First-principles data

We ran HSE on Sn on Hf's site next to a vacancy of O in monoclinic HfO2 (space group P21/c) (charge -1, spin 1/2, on the O site with 3 Hf at a mean 2.08 Å, about C1 symmetry, nucleus: O with 2 Hf at 2.00 to 2.09 Å and 1 Sn at 2.12 Å, 2.12 Å from the atom with the most spin) and found that its principal component of A(¹⁷O) with the smallest absolute value is -30.4 MHz, its intermediate-magnitude principal value of the ¹⁷O hyperfine tensor is -31.0 MHz, its ¹⁷O principal hyperfine coupling constant (largest in magnitude) is -46.5 MHz and its core-polarisation term of the isotropic ¹⁷O HFCC is 3.42 MHz.

When a Pb-on-Si substitution (Pb_Si) in α-quartz O2Si (charge +1, spin 1/2, about C1 symmetry, nucleus: O with 2 Si at 1.59 to 1.64 Å, 2.49 Å from the atom with the most spin) is calculated with HSE (remark: HSE06, which gave the structure, may spread the hole too far), the principal component of A(¹⁷O) with the smallest absolute value is 10.7 MHz, the intermediate-magnitude principal value of the ¹⁷O hyperfine tensor is 11.0 MHz, the ¹⁷O principal hyperfine coupling constant (largest in magnitude) is -34.5 MHz and the core-polarisation term of the isotropic ¹⁷O HFCC is 12.5 MHz.

When a N-on-O substitution paired with an O-site vacancy (N_O–V_O) in HfO4Si (space group I41/amd, #141) (charge +2, spin 1/2, about Cs symmetry, nucleus: O with 1 Si at 1.63 Å and 2 Hf at 2.14 to 2.19 Å, 2.95 Å from the atom with the most spin, mean of 2 alike) is calculated with HSE, the principal component of A(¹⁷O) with the smallest absolute value is -0.21 MHz, the intermediate-magnitude principal value of the ¹⁷O hyperfine tensor is -0.29 MHz, the ¹⁷O principal hyperfine coupling constant (largest in magnitude) is -3.76 MHz and the core-polarisation term of the isotropic ¹⁷O HFCC is 0.69 MHz.

When a Fe interstitial (Fe_i) in alpha-Al2O3 (charge +3, spin 1/2, about Ci symmetry, nucleus: O with 1 Fe at 1.89 Å and 4 Al at 1.90 to 2.14 Å, 1.89 Å from the atom with the most spin, mean of 2 alike) is calculated with HSE, the principal component of A(¹⁷O) with the smallest absolute value is -0.30 MHz, the intermediate-magnitude principal value of the ¹⁷O hyperfine tensor is 4.06 MHz, the ¹⁷O principal hyperfine coupling constant (largest in magnitude) is -6.14 MHz and the core-polarisation term of the isotropic ¹⁷O HFCC is -0.75 MHz.